F on O's site next to La on Al's site in alpha-Al2O3 (R-3c) (charge 0, spin 1/2, about C1 symmetry, nucleus: O with 4 Al at 1.87 to 2.01 Å, 1.9 Å from the atom with the most spin) was studied in HSE06 (remark: this charge is never the stable one), where its oxygen-17 hyperfine interaction tensor eigenvalue closest to zero equals -60.0 MHz, its ¹⁷O HFC principal value Aii (second largest in magnitude) equals -60.3 MHz, its largest-magnitude principal value of the ¹⁷O hyperfine tensor equals -75.3 MHz and its core-polarization contribution to the ¹⁷O isotropic hyperfine coupling constant equals 2.75 MHz.